transition-state theory on r2SCAN+rVV10 (no better than guessing on published processes) run on bare TiN(100) versus amorphous Si3N4 with 4.3 NH2 and 4.3 NH per nm², initial uptake of tris(acetylacetonato)rhodium with no inhibitor, precursor at 10 Pa (remark: this method missed its lab check on sticking probabilities; first steps on ideal surfaces, not a film's selectivity; one patch of a glass that a learned potential made; the slab has a lower form; this approach missed its lab check on selectivity; uptake on Si3N4 may be too low; uptake on TiN(100) may be too high) finished: lg of the uptake rate on TiN(100) relative to that on Si3N4, at 150 °C = 15.3, lg of the uptake rate on TiN(100) relative to that on Si3N4, at 250 °C = 13.4, lg of the uptake rate on TiN(100) relative to that on Si3N4, at 350 °C = 12.3